Simulation summary

* amorphous InGaZnO4 of low density (5.24 g/cm³), O atom (bonded to 2 Ga and 1 Zn at 1.80 to 1.91 Å), defect-free, quenched sample 2: r2SCAN with semicore states (remark: such values missed their lab check; a learned potential made the glass) ¹⁷O C_Q 5.47 MHz